| compound | case | method | remark | result |
|---|---|---|---|---|
| a-SiO2 with 4.1 surface OH sites per nm² | band of the rock of CH3 bonded to N (mixed with the antisymmetric deformation of CH3 bonded to N; the highest in wavenumber of 3 such; 2 modes per cell) at the reacting site before the step O-H* + O-Hf(C5H5)(NMe2)2* → (O)2Hf(C5H5)(NMe2)* + HNMe2 (earlier: HfCp(NMe2)3 binds at O-H and loses NMe2 as HNMe2), 1.5 nm² cell | rev-vdW-DF2 | such values missed their lab check in r2SCAN+rVV10; one small patch, and a learned potential made the glass | harmonic wavenumber (intensity-weighted mean) 1236 cm-1 |
| clean Si(001)-2×1 | band of the twist of BH2 bonded to two Ge (one mode per cell) at the reacting site after the step BH3(g) → BH2* + H* (at the two atoms of one dimer (bare Ge and bare Ge)), 2.4 nm² cell | r2SCAN+rVV10 | the product may have lower forms | harmonic wavenumber 660 cm-1; harmonic wavenumber with D in place of H 483 cm-1 |